{"formula": "trigonal NbGeC₂", "sg": "No. 156", "xc": "rev-vdW-DF2", "density of states within about 0.4 eV of the Fermi energy [states/eV per atom]": 0.342}
{"formula": "monoclinic W₃NbSe₅Te₃", "sg": "No. 8", "case": "neutral Se vacancy defect (site 1 of 5), 24-atom cell", "xc": "rev-vdW-DF2", "density of states within about 0.4 eV of the Fermi energy [states/eV per atom]": 0.325}
{"formula": "tetragonal In₃PdPt₁₂", "sg": "No. 123", "case": "Ge incorporated on the In sublattice (site 1 of 2), 1 in 6", "xc": "SCAN+rVV10", "density of states within about 0.4 eV of the Fermi energy [states/eV per atom]": 0.785}
{"formula": "IrAg2CuAl4", "sg": "P3m1", "case": "neutral O interstitial, 32-atom cell", "xc": "DFT-r2SCAN", "density of states within about 0.4 eV of the Fermi energy [states/eV per atom]": 0.259}
{"formula": "monoclinic GaFe₂", "sg": "No. 11", "xc": "DFT-r2SCAN", "density of states within about 0.4 eV of the Fermi energy [states/eV per atom]": 0.461, "spin polarization P close to the Fermi level [%]": -27.17, "highest spin magnetic moment among all atomic sites [μB]": 2.768}
{"formula": "YNiCuSi2", "sg": "I-4m2", "case": "neutral Si vacancy, 25-atom cell", "xc": "DFT-PBEsol", "density of states within about 0.4 eV of the Fermi energy [states/eV per atom]": 0.487}
{"formula": "Ti4WAl2C3", "sg": "R3m", "case": "neutral Ti vacancy (site 4 of 4), 40-atom cell", "xc": "r2SCAN+SOC", "density of states within about 0.4 eV of the Fermi energy [states/eV per atom]": 0.366}
{"formula": "cubic PdTlF₃", "sg": "No. 221", "case": "neutral Pd vacancy defect, 40-atom cell", "xc": "DFT-HSE06", "density of states within about 0.4 eV of the Fermi energy [states/eV per atom]": 0.150}
{"formula": "tetragonal Pt₄NiPd₄", "sg": "No. 139", "xc": "DFT-r2SCAN", "density of states within about 0.4 eV of the Fermi energy [states/eV per atom]": 1.216, "spin polarization P close to the Fermi level [%]": -34.22, "highest spin magnetic moment among all atomic sites [μB]": 1.108}
{"formula": "tetragonal Zn₃Au₄Ti", "sg": "No. 123", "case": "neutral Ti vacancy defect, 32-atom cell", "xc": "HSEsol", "density of states within about 0.4 eV of the Fermi energy [states/eV per atom]": 0.383}
{"formula": "rhombohedral Al₂Cu₄AgNi", "sg": "No. 160", "case": "neutral Al-on-Cu antisite defect (next to 3 Ag, 6 Al, 2 Cu and 3 Ni), 32-atom cell", "xc": "DFT-PBEsol", "density of states within about 0.4 eV of the Fermi energy [states/eV per atom]": 0.307}
{"formula": "C15 TiCo2", "sg": "Fd-3m", "xc": "PBEsol+SOC", "density of states within about 0.4 eV of the Fermi energy [states/eV per atom]": 1.422}